Q: What does one-shot HSE06 on r2SCAN+rVV10 orbitals and geometries give for a free-standing (-111) film of 6 cation layers cut from monoclinic (P21/c) HfO2 (bare, doped with 2 La for Hf and 1 O vacancy per 44 Å² cell, dopants in the second cation layer) (remark: the same calculation in r2SCAN+rVV10 missed its lab check; includes a move of the O vacancy to the surface)?
A: The seg. energy w.r.t. mid-film (negative means favorable) is -0.332 eV per La.

Q: What does r2SCAN+rVV10 give for a vacuum-separated Hf0.5Zr0.5O2 (001) slab containing 6 cation layers and constructed from the monoclinic structure (space group P21/c) (2×1 lateral cell, Hf and Zr alternating plane by plane, bare surfaces, 2 La on Hf sites and 1 O vacancy per 53 Å² cell, dopants in the second cation layer in from the face with the lower vacuum level before doping) (remark: this method missed its lab check; the doped film is only metastable)?
A: The seg. energy w.r.t. mid-film (negative means favorable) is 0.002 eV per La.